Calculated properties

gaseous Rh(N(CH3)2)F5; r2SCAN-D4//ωB97X-D3(BJ) (remark: spin-contaminated); energy of the quartet relative to the doublet 23.0 kJ/mol